Computed values

Compound; Symmetry; Case; Method; Remark; Result
trigonal Ge2 Pb1 Sn3; P3m1, trigonal; -; PBEsol; -; DOS within ~0.2 eV of EF 0.195 states/eV per atom
monoclinic As1 Nb3 P2; Cm, monoclinic; Cm site ordering, fraction of unlike pairs = 50%; TPSS; doubtful: it includes the strain energy of another functional's geometry; E − E(Cm order, 25% unlike pairs) 3.122 meV/atom
Li2TaNbO6; P4mm; -; SevenNet-l3i5+D3(BJ) (machine-learned potential); -; "GH 59.45 GPa; aggregate Young's modulus Y (VRH) 154.8 GPa; elastic constant C11 306.2 GPa; elastic constant C12 44.92 GPa; elastic constant C13 86.31 GPa; elastic constant C33 160.4 GPa"
rhombohedral Ag2 Nb1 O6 Ta1; R-3, rhombohedral; -; PBEsol; without LO-TO splitting; highest phonon wavenumber at q = 0 (without LO–TO splitting) 882 cm^-1